DFT results

Formula  Space group  System  Theory  Remark  Electron affinity [eV]  experimental value
zinc-blende SiGe(110)  F-43m, no. 216  d_slab = 7.9 Å, hydrogen termination  PW91  -  3.19  -
In2SeS  P6_3mc, no. 186  freestanding sheet, 2L  DFT (LDA)  doubtful  4.82  -
aluminum orthoniobate (AlNbO4)  P2_1, no. 4  (100) facet, film 4.9 angstroms in thickness  DFT-PBEsol  -  4.56  -
Ga2In3As5(100)  I-4m2, no. 119  film 6.4 angstroms in thickness  DFT-PBE  -  4.48  -
WTiO5(100)  Pmn2_1, no. 31  film 5.7 angstroms in thickness  DFT (r2SCAN)  -  5.25  -
Al2GaP3(11-20)  P3m1, no. 156  film 3.9 angstroms in thickness  AM05  -  3.54  -
HgCdS2(11-20)  R3m, no. 160  film 6.3 angstroms in thickness  PBE0@PBE  -  3.95  -
Al3InAs4(010)  Cm, no. 8  film 6.1 angstroms in thickness  DFT-PBEsol  -  4.47  -
Al2O3  -  (0001) film, about 9 Å thick, with In for the outermost Al  DFT (r2SCAN)  -  2.14  -
ZnMgO2  -  (11-20) surface slab, thickness ≈ 8 Å, indexed as {110} in the underlying cubic cell, Hg substituted for the outermost Zn  DFT-PBEsol  -  3.28  -
SnSiGe2(11-20)  R3m, no. 160  d_slab = 8.2 Å, hydrogen termination  DFT-PBEsol  -  3.53  -
zinc-blende carborundum(110)  -  d_slab = 10.8 Å, hydrogen termination  HSE06@PBE  -  2.94  -
Al3GaN4(010)  Cm, no. 8  film 7.9 angstroms in thickness  DFT-PBE  -  3.31  -
dimagnesium plumbide (Mg2Pb)  Fm-3m, no. 225  (110) facet, film 19.6 angstroms in thickness  DFT (r2SCAN)  -  3.69  -
GaAl2P2As(11-20)  P3m1, no. 156  film 7.8 angstroms in thickness  SCAN  -  4.19  -
CdLi4P2(11-20)  R-3m, no. 166  film 4.4 angstroms in thickness  DFT-PBE  -  2.45  -
AgBP2S6  C2, no. 5  freestanding sheet, 2L  r2SCAN+rVV10  -  4.46  -
chalcopyrite zinc tin diarsenide(110)  -  film 8.3 angstroms in thickness  optB88-vdW  -  4.37  -
lithium gallium disulfide (LiGaS2)  P3m1, no. 156  (11-20) facet, film 7.6 angstroms in thickness  PBE0@PBE  -  3.32  -
AlBN2(11-20)  P3m1, no. 156  film 7.1 angstroms in thickness  hybrid DFT (HSE06)  -  2.16  -
Bi3SbTe6  Cm, no. 8  freestanding sheet, 1-layer  HSE06@PBE  -  4.16  -
Cs2NaBr3  P-3m1  (11-20) surface, 4.7 Å film  DFT-PBE  -  1.53  -
Ga3InSe2S2  Pm, no. 6  freestanding sheet, 2L  PBE+D3(BJ)  -  4.12  -
AlGa4P5(11-20)  R3m, no. 160  film 7.6 angstroms in thickness  DFT (LDA)  -  4.51  -
K5Cl3Br2(100)  Immm, no. 71  film 6.7 angstroms in thickness  DFT-PBEsol  -  1.58  -
AlGaIn3P5(11-20)  R3m, no. 160  film 8.1 angstroms in thickness  DFT-PBEsol  -  4.09  -
Ti4N4Cl3Br  Fmm2  sheet, 1 layer  r2SCAN+D3(BJ)  doubtful  5.89  -
ilmenite CdSnO3  R-3  (11-20) surface, 8.2 Å film  DFT (r2SCAN)  -  5.36  -
Mo2SeSTe2  -  freestanding sheet  DFT-PBEsol  doubtful  4.44  -
β-Si3N4  P63/m  (0001) surface, 4.4 Å film  DFT-PBE  -  4.59  Si3N4 (amorphous): electron affinity 2 eV
PbSnSe2  R-3m  (11-20) surface, 8.5 Å film  DFT-PBE  -  3.71  -
WMo3S4Se4  R3m, no. 160  freestanding sheet, 2L  PBE+D3(BJ)  doubtful  3.58  -